Hf, (10-10) film, about 11 Å thick, with Zr for the outermost Hf / DFT (PBE) / mean density of states in a window of roughly ±0.2 eV centred on EF: 1.349 states/eV per atom
Ca2CuO3, (001) film, about 12 Å thick / DFT (PBEsol) (remark: doubtful) / mean density of states in a window of roughly ±0.2 eV centred on EF: 0.113 states/eV per atom
NbO4Ti, (010) film, about 10 Å thick ({110} on the underlying tetragonal axes), with Se for the outermost O / PW91 / mean density of states in a window of roughly ±0.2 eV centred on EF: 0.620 states/eV per atom
CGe3Si2 (P3m1) / DFT (PBEsol) / mean density of states in a window of roughly ±0.2 eV centred on EF: 0.084 states/eV per atom
NbWO4 (Cmmm) / r2SCAN meta-GGA / mean density of states in a window of roughly ±0.2 eV centred on EF: 0.473 states/eV per atom
Au5Ag (C2/m) / r2SCAN meta-GGA / mean density of states in a window of roughly ±0.2 eV centred on EF: 0.255 states/eV per atom
δ-Al3Ni2 (P-3m1), (10-10)-oriented surface, 7.0 Å film / DFT (PBE) / mean density of states in a window of roughly ±0.2 eV centred on EF: 0.394 states/eV per atom
Al5Mo (P6_322), (10-10)-oriented surface, 4.3 Å film / DFT (PBE) / mean density of states in a window of roughly ±0.2 eV centred on EF: 0.681 states/eV per atom
ordered Nb0.5Ta0.5O2 (Cm) / DFT-LDA / mean density of states in a window of roughly ±0.2 eV centred on EF: 0.557 states/eV per atom
AuLa (Cmcm), (010)-oriented surface, 17.0 Å film / DFT (PBEsol) / mean density of states in a window of roughly ±0.2 eV centred on EF: 0.928 states/eV per atom
orthorhombic GeNi, (010)-oriented surface, 3.5 Å film / DFT (PBEsol) / mean density of states in a window of roughly ±0.2 eV centred on EF: 0.674 states/eV per atom
WC-type MoN / DFT (PBE) / mean density of states in a window of roughly ±0.2 eV centred on EF: 0.559 states/eV per atom / average electron speed at the Fermi level: 6.159 10⁵ m/s
HfW (Pm-3m), (110)-oriented surface, 9.3 Å film / DFT-LDA / mean density of states in a window of roughly ±0.2 eV centred on EF: 1.353 states/eV per atom
MoSi2-type PdTi2 (I4/mmm), (100)-oriented surface, 6.2 Å film / DFT (PBEsol) / mean density of states in a window of roughly ±0.2 eV centred on EF: 1.210 states/eV per atom
B4Co2Mo (Immm), (001)-oriented surface, 6.2 Å film / DFT-LDA / mean density of states in a window of roughly ±0.2 eV centred on EF: 0.635 states/eV per atom
Ba2IrO4 (I4/mmm), (001)-oriented surface, 6.5 Å film / DFT-LDA / mean density of states in a window of roughly ±0.2 eV centred on EF: 0.492 states/eV per atom
Cu, (110) film, about 9 Å thick / optB88-vdW / mean density of states in a window of roughly ±0.2 eV centred on EF: 0.282 states/eV per atom
MoSi6W2 (Fmmm), (001)-oriented surface, 13.7 Å film / DFT (PBE) / mean density of states in a window of roughly ±0.2 eV centred on EF: 0.434 states/eV per atom
orthorhombic Ni3Sn2, (001)-oriented surface, 12.3 Å film / r2SCAN meta-GGA / mean density of states in a window of roughly ±0.2 eV centred on EF: 0.598 states/eV per atom
NbSSe (R3m), sheet, 2 layers / PBE+D2 / mean density of states in a window of roughly ±0.2 eV centred on EF: 0.893 states/eV per atom
AgCo (R-3m), (11-20)-oriented surface, 5.4 Å film / revPBE / mean density of states in a window of roughly ±0.2 eV centred on EF: 1.192 states/eV per atom / spin polarization near EF: -72.30 % / largest atomic spin magnetic moment: 1.953 Bohr magnetons
GeSb2Te4 (R-3m), (10-11)-oriented surface, 3.7 Å film / DFT (PBE) / mean density of states in a window of roughly ±0.2 eV centred on EF: 0.501 states/eV per atom
ordered PtGe0.5Si0.5 (P2_1/m) / DFT (PBE) / mean density of states in a window of roughly ±0.2 eV centred on EF: 0.265 states/eV per atom
NTi, (001)-oriented surface, 18.9 Å film / DFT (PBEsol) / mean density of states in a window of roughly ±0.2 eV centred on EF: 0.394 states/eV per atom
MoS4Sn (C2/m), sheet, 1 layer / PBE+D3(BJ) / mean density of states in a window of roughly ±0.2 eV centred on EF: 0.355 states/eV per atom
MoReS2Se2 (Cm) / optB88-vdW / mean density of states in a window of roughly ±0.2 eV centred on EF: 0.425 states/eV per atom
B2Co2FeNi (Fmm2) / optB86b-vdW / mean density of states in a window of roughly ±0.2 eV centred on EF: 1.022 states/eV per atom / spin polarization near EF: -46.72 % / largest atomic spin magnetic moment: 1.813 Bohr magnetons
Al2Cu (P-3m1), (0001)-oriented surface, 6.2 Å film / DFT-LDA (remark: doubtful) / mean density of states in a window of roughly ±0.2 eV centred on EF: 0.401 states/eV per atom
MoNb, (010) film, about 9 Å thick ({110} on the underlying cubic axes), with Ta for the outermost Mo / DFT (PBE) / mean density of states in a window of roughly ±0.2 eV centred on EF: 1.033 states/eV per atom
CoNi2Si6 (Immm), (001)-oriented surface, 5.7 Å film / DFT-LDA / mean density of states in a window of roughly ±0.2 eV centred on EF: 0.553 states/eV per atom
Heusler LiPd2Ga (Fm-3m) / DFT (PBEsol) / mean density of states in a window of roughly ±0.2 eV centred on EF: 0.439 states/eV per atom / average electron speed at the Fermi level: 6.309 10⁵ m/s
Mo2Nb (Fmmm), (010)-oriented surface, 6.8 Å film / r2SCAN meta-GGA / mean density of states in a window of roughly ±0.2 eV centred on EF: 0.963 states/eV per atom